First-principles data

[HSE06] MoRh2Zn (P4/mmm): bulk elastic modulus = 235 GPa
[PET-OMAD-S (machine-learned potential)] Ga₂BP₃ (P3m1): bulk elastic modulus = 98 GPa
[PET-MAD-S 1.6 (machine-learned potential)] GaInMgTe₂S₂ (P1): bulk elastic modulus = 33 GPa
[MACE-MPA-0 (machine-learned potential)] MgYZn4 (P6/mmm): bulk elastic modulus = 59 GPa
[MACE-MPA-0 (machine-learned potential)] SnRuCoMn (Pmmm): bulk elastic modulus = 190 GPa
[LDA] Al₂InAsSb₂ (P3m1): bulk elastic modulus = 56 GPa
[PBEsol] SnGeSi₄ (P3m1): bulk elastic modulus = 75 GPa
[PET-OMAD-S (machine-learned potential)] AlZnCa (P4/nmm): bulk elastic modulus = 44 GPa